First-principles data

aqueous cleavage of the Si-O bond of Si(OSiH3)2(O⁻)-OSiH3 (a cluster model of SiO2 in an alkali) by OH⁻, associative attack at 1 molar etchant, with 3 more water molecules included explicitly by ωB97M-V/C-PCM//B3LYP-D4 (remark: this method missed its lab check; the change with temperature is unreliable; continuum solvation is poor at so high a charge) -> log10 of the reaction rate per bond in 1/s from the Eyring equation at 80 °C with 1 M etchant -0.2
the aqueous cleavage of the Si-Si bond of SiF-Si at a corner of a ten-atom cage cut from silicon and capped with H, as on a (111) face (a cluster model of silicon) by NH2O⁻, 3 further explicit waters, etchant at 1 mol/L, associative path by r²SCAN-D4/SMD//B3LYP-D4 (remark: this method missed its lab check; the change with temperature is unreliable) -> log10 of the reaction rate per bond in 1/s from the Eyring equation at 80 °C with 1 M etchant 4.5
Si-O hydrolysis step in acidic wet etching of SiO₂ (modeled by the Si(OSiH₃)F₂-OSiH₃ cluster) with aqueous H₃O⁺, associative attack at 1 molar etchant, with 6 more water molecules included explicitly by ωB97M-V/C-PCM//B3LYP-D4 (remark: this method missed its lab check; the change with temperature is unreliable; probably too high, as the hydronium must stay beside the bond) -> log10 of the reaction rate per bond in 1/s from the Eyring equation at 80 °C with 1 M etchant 0.2, log10 of the reaction rate per bond in 1/s from the Eyring equation at 160 °C with 1 M etchant 0.4
Si-O bond cleavage in Si(C(CH₃)₃)(OH)₂-OSiH₃ by HF₂⁻ in aqueous solution (low-k film or silane monolayer cluster model), associative attack at 1 molar etchant, with 3 more water molecules included explicitly by PBE0-D3(BJ)/SMD//B3LYP-D4 (remark: this method missed its lab check; the change with temperature is unreliable) -> log10 of the reaction rate per bond in 1/s from the Eyring equation at 80 °C with 1 M etchant -0.4